Computed values

Formula & Case & Method & Remark & Initial-state ΔBE(O 1s) vs. the O mean in the defect-free film [eV] & Initial-state O 1s core-level shift (CLS) from the same atom's binding energy in the pristine structure [eV] \\
\hline
amorphous In-Ga-Zn-O (In:Ga:Zn = 3:2:1) & O atom (bonded to 2 In and 1 Ga; 3.15 Å from the defect) at interstitial H (charge -1; as a hydroxyl; nearest metals Ga at 2.5 Å, Ga at 2.6 Å, Ga at 2.6 Å, In at 2.8 Å and In at 2.8 Å) & r²SCAN & not checked against measurements; a learned potential made the glass; it may ionize in a larger cell; metals trap two of the electrons, and in HSE06 such forms are almost never as stable as charge +1; includes a lasting rearrangement of the glass; without the cell's charged background, about 0.2 eV higher per unit of positive charge; with the core hole its sign may differ & -0.21 & 0.17 \\
amorphous Ga-Zn-O with Ga:Zn = 1:2 & O atom (bonded to 3 Ga; 3.36 Å from the defect) at an O vacancy (charge +2; the missing O was bonded to 1 Ga and 3 Zn; nearest metals Zn at 2.5 Å, Zn at 2.7 Å, Zn at 2.8 Å, Zn at 2.9 Å and Ga at 3.0 Å) & r²SCAN & not checked against measurements; a learned potential made the glass; includes a lasting rearrangement of the glass; without the cell's charged background, about 0.2 eV higher per unit of positive charge; with the core hole its sign may differ & 0.72 & -0.19 \\
amorphous In-Ga-Zn-O (In:Ga:Zn = 2:1:1) & O atom (bonded to 2 In, 1 Ga and 1 Zn; 3.01 Å from the defect) at an O vacancy with one H 3.1 Å away (charge -1; as H on metal; the missing O was bonded to 1 Ga and 2 Zn; the metals nearest to the vacant site are Zn at 1.6 Å, Ga at 1.6 Å, Zn at 2.2 Å, Zn at 2.6 Å and In at 3.3 Å) & r²SCAN & not checked against measurements; a learned potential made the glass; the structure isn't a minimum in HSE06; it may ionize in a larger cell; metals trap two of the electrons, and in HSE06 such forms are almost never as stable as charge +1; without the cell's charged background, about 0.2 eV higher per unit of positive charge; with the core hole its sign may differ & -0.10 & -0.01 \\
amorphous In-Ga-Zn oxide (In:Ga:Zn = 3:1:2) & O atom (bonded to 2 In, 1 Ga and 1 Zn; 3.94 Å from the defect) at an O vacancy (charge 0; the missing O was bonded to 3 In; nearest metals In at 1.9 Å, In at 1.9 Å, In at 2.3 Å, Zn at 3.5 Å and Zn at 3.5 Å) & r²SCAN & not checked against measurements; a learned potential made the glass; with the core hole its sign may differ & 0.12 & -0.07 \\
amorphous In-Ga-Zn-O (In:Ga:Zn = 2:1:3) & O atom (bonded to 2 In and 1 Zn; 3.79 Å from the defect) at interstitial H (charge -1; as a hydroxyl; nearest metals Zn at 2.4 Å, Zn at 2.5 Å, Ga at 2.5 Å, In at 2.8 Å and Ga at 3.0 Å) & r²SCAN & not checked against measurements; a learned potential made the glass; metals trap two of the electrons, and in HSE06 such forms are almost never as stable as charge +1; includes a lasting rearrangement of the glass; without the cell's charged background, about 0.2 eV higher per unit of positive charge; with the core hole its sign may differ & -0.75 & 0.01 \\
amorphous In-Ga-Zn-O (In:Ga:Zn = 1:3:2) & O atom (bonded to 1 In, 1 Ga and 2 Zn; 3.02 Å from the defect) at interstitial H (charge +1; as a hydroxyl; nearest metals Ga at 2.4 Å, Ga at 2.5 Å, Ga at 2.5 Å, Zn at 2.6 Å and In at 3.1 Å) & r²SCAN & not checked against measurements; a learned potential made the glass; without the cell's charged background, about 0.2 eV higher per unit of positive charge; with the core hole its sign may differ & 0.55 & 0.21 \\
amorphous In-Ga-Zn-O (In:Ga:Zn = 2:1:2) & O atom (bonded to 3 In and 1 Zn; 3.62 Å from the defect) at an O vacancy with one H 3.5 Å away (charge -1; as H on metal; the missing O was bonded to 1 In, 1 Ga and 1 Zn; the metals nearest to the vacant site are Zn at 1.7 Å, In at 1.9 Å, In at 2.4 Å, Zn at 3.3 Å and In at 3.4 Å) & r²SCAN & not checked against measurements; a learned potential made the glass; it may ionize in a larger cell; metals trap two of the electrons, and in HSE06 such forms are almost never as stable as charge +1; without the cell's charged background, about 0.2 eV higher per unit of positive charge; with the core hole its sign may differ & 0.09 & -0.31 \\
amorphous Ga-Zn-O with Ga:Zn = 1:5 & O atom (bonded to 4 Zn; 3.16 Å from the defect) at interstitial H (charge -1; as H on metal; nearest metals Zn at 1.6 Å, Zn at 1.7 Å, Zn at 2.4 Å, Zn at 2.4 Å and Zn at 3.0 Å) & r²SCAN & not checked against measurements; a learned potential made the glass; usually not the lowest form at this charge; without the cell's charged background, about 0.2 eV higher per unit of positive charge; with the core hole its sign may differ & -0.66 & 0.27 \\